DFT results

According to HSE06 ΔSCF on r2SCAN+rVV10 geometries, a surface Ge atom (bonded to 2 H and 2 Ge; 0.1 Å above the adsorbate-free surface's top heavy atom) beside reacted tBuOH (split into C4H9O (on Si) and H (on Ge)) on Si0.5Ge0.5(100)-(2×1) with the dangling bond of every dimer atom saturated by one H (surface concentration Γ = 0.82 nm⁻²) (remark: one random arrangement of the alloy; a 3p hole stands in for the 3d one; other products may be lower) has a Ge 3d5/2 binding energy (referenced to the vacuum level of the adsorbate-free surface, calibrated to one measured line) of 34.06 eV and a Ge 3d5/2 CLS relative to the substrate component of 0.37 eV.
According to PBEsol on HSE06 geometries, a defect pair of an Al-site vacancy and Ga replacing Al in alpha-Al2O3 [R-3c] (charge -1, spin 1, about C1 symmetry, nucleus: Al with 6 O at 1.83 to 1.96 Å, 8.25 Å from the atom with the most spin) (remark: the isotropic part lacks core polarization) has a ²⁷Al Fermi contact coupling A_iso of -9.69 MHz and a ²⁷Al anisotropic hyperfine constant b (A∥ = a + 2b) of 0.47 MHz.
According to r2SCAN-D4//rev-vdW-DF2, the sublimation Ga2(C11H23NO3)2(Me)2(s) → Ga2(C11H23NO3)2(Me)2(g) (C11H23NO3 has SMILES COCCN(CC(C)(C)[O-])CC(C)(C)[O-]) (hypothetical molecular crystal isostructural with the Al analogue, space group P-1, 1 f.u. per primitive cell) (remark: the same calculation in rev-vdW-DF2 missed its lab check on differences between like compounds) has an electronic energy change on sublimation (no vibrational terms) of 179.5 kJ/mol, a ΔH_subl at T = 298 K of 172.6 kJ/mol and a ΔE_disp (D4 part of the static sublimation energy) of 116.7 kJ/mol.
At the r²SCAN level, Pd hopping between interstitial positions in alpha-quartz GeO2 (path: the lowest for long-range travel along one line, charge +2) (remark: a rival form or path lies close; not checked against measurements) shows a migration volume (positive if pressure raises the barrier) of 8.5 Å³, a rate of change of the diffusion barrier with equibiaxial tensile strain in the (001) plane of -11 meV/%, a lower limit over orientations of the slope of hopping barrier versus tensile strain, uniaxial loading along [100] of -12 meV/% and a largest (most positive) strain coefficient of the migration energy among orientations, under uniaxial tension along [100] of 7 meV/%.
According to HSE06 on r2SCAN+rVV10 geometries, Tm-substituted polar orthorhombic HfO2 with Tm on 12.5% of cation sites and 3.12% of the O sites vacant to compensate it (zero stress, one Hf28Tm4O62 special quasirandom structure (SQS)) (remark: not checked against measurements; 4f levels left out) has a calculated bandgap energy (counting any defect levels) of 5.4 eV.
According to r2SCAN+rVV10, the band of the O-H stretch of hydrogen-bonded OH bonded to Si (2 modes per cell) at the reacting site before the step Hf-O-H* + SiH(NMe2)3 → Hf-O-SiH(NMe2)2* + HNMe2 (earlier: HfCl4 binds at O-H and loses Cl as HCl, then H2O replaces the grafted group's Cl with OH, releasing HCl (three times)) on α-cristobalite SiO2(101) with 4.9 single silanols per nm² (1.6 nm² cell) has an average length of the stretching bonds of 0.983 angstrom, a Cartesian IFC between the bonded atoms in the bond direction of 39.5 eV/Å² and a H-bond length d(H···O) of 1.77 angstrom.
According to HSE06 + one-dimensional multiphonon theory, a defect pair of the O interstitial and a Si antisite on the C site in 4H-SiC (quasi-cubic C site, spin moment 1 μB in charge state +1 and 0 μB in charge state 0) (remark: one charge is never the lowest (negative U); from an extrapolated curve; depends on where the coupling is taken; such values missed their lab check badly, and real capture can be far faster) has a σp (direct multiphonon, 300 K, q = 0) of 3.7e-15 cm², a σp (direct multiphonon, 150 K, q = 0) of 3.8e-15 cm², a σp (direct multiphonon, 450 K, q = 0) of 4.4e-15 cm², a Cp (300 K, direct multiphonon capture, defect charge q = 0 before capture) of 3.4e-08 cm³/s and a local Arrhenius activation energy of the cross-section for capturing a hole at charge 0, near 300 K of 0.01 eV.
According to r²SCAN, a defect pair of the Li interstitial and Mg replacing Ga in Ga1 N1 (in the q = 0 charge state) (remark: such values missed their lab check, which had only other elements) has an initial-state Ga 2p core-level shift (CLS) in binding energy vs. pristine bulk, mean over 4 atoms 2.7 Å from the defect centre of 0.15 eV, a Ga 2p XPS binding energy shift from the pristine host (initial-state approximation, one atom 3.6 Å away from the defect center) of 0.24 eV, a Ga 2p XPS binding energy shift from the pristine host (initial-state approximation, one atom 4.0 Å away from the defect center) of -0.19 eV and a Ga 2p XPS binding energy shift from the pristine host (initial-state approximation, one atom 4.1 Å away from the defect center) of -0.18 eV.
According to HSE06 ΔSCF on r2SCAN+rVV10 geometries, a C atom (in C11H24N3Zr; bonded to 3 H and N; one of 5 alike) of reacted ZrCp(NMe2)3 (turned into C11H24N3Zr (with H from the slab, on Hf and O)) on hydroxylated monoclinic HfO2(001) surface (7.6 bridging OH/nm²) (surface concentration Γ = 0.95 nm⁻²) (remark: not checked against measurements; other products may be lower) has a C 1s BE shift vs. C bonded to 3 H and N in ZrCp(NMe2)3(g) of -0.01 eV.
According to r²SCAN, Ar hopping between interstitial positions in N1 Ta2 [P-31m] (highest saddle point along the three-dimensional migration path, Ar adjacent to 4 Ta and 3 N) has a shortest argon-tantalum distance of 2.30 angstrom, a shortest argon-nitrogen distance of 2.39 angstrom, a distance between the Ar atom and the closest Ta site of the perfect lattice of 1.71 angstrom and a jump length of Ar of 1.78 angstrom.
According to RPBE, Cu impurity at a Σ19 [1-10](331) symmetric tilt GB in fcc Al (1 solute atom per 0.87 nm²) (remark: only its sign in r2SCAN was checked against measurements) has an effect of solute on work of separation, per solute atom, Rice-Wang (positive = cohesion-enhancing, negative = embrittling), without solute rearrangement to other surface sites of 0.38 eV.
At the LAK on r2SCAN geometries level, an In atom (bonded to 5 O and 1 H; to 6 O without the defect; 2.05 Å from the defect) at an O vacancy holding one H (charge -1; as H on metal; the missing O was bonded to 4 In; nearest metals In at 2.0 Å, In at 2.2 Å, In at 2.3 Å, In at 2.6 Å and Zn at 3.5 Å) in amorphous In-Zn-O with In:Zn = 2:1 (remark: such values missed their lab check, which had only other elements; a learned potential made the glass; it may ionize in a larger cell; metals trap two of the electrons, and in HSE06 such forms are almost never as stable as charge +1) shows an indium-115 quadrupolar coupling C_Q of -102 MHz.
According to PBE0-D3(BJ) on r2SCAN+rVV10 geometries, the reaction Nb-O + CH3OH → Nb-OCH3 + H-O of one molecule with one Nb-O bond in amorphous Nb2O5 (at one 3.39 Å bond picked for a low transition state, with the attacked Nb bonded to 5 O, and the leaving O to 2 Nb at angles of 113° and 134° to the bond) (remark: a learned potential made the glass; the attacked bond doesn't fully break) has a calculated HOMO–LUMO gap of the transition-state cell at Γ of 4.75 eV and a calculated band gap Eg of the simulation cell (Γ point, product) of 4.66 eV.
At the rev-vdW-DF2//r2SCAN+rVV10 level, the removal of one surface atom as Nb(g) on N adsorbed on clean Nb(110), coverage 1.1 nm⁻² (0.92 nm^2 surface supercell) (remark: not checked against measurements; an upper bound) shows a lowest-energy removal cost among the sites examined, any ligands taken off the surface of 8.98 eV.
According to ωB97M-V//ωB97X-D3(BJ), the gas-phase dissociation TiPh(OMe)3⁺ → TiPh(OMe)2 + OCH3⁺ (rearranged) (remark: not checked against measurements) has a dissociation energy (T = 0 K) of 3.35 eV.
According to rev-vdW-DF2, ZrCl4 adsorbate on D0₂₃-type ZrAl3(110), Al termination (remark: this method missed its lab check on binding energies) has a Gibbs free energy change on adsorption (harmonic) at 200 °C and 10 Pa of -1.07 eV, a Gibbs free energy change on adsorption (harmonic) at 300 °C and 10 Pa of -0.80 eV and a Gibbs free energy change on adsorption (harmonic) at 400 °C and 10 Pa of -0.53 eV.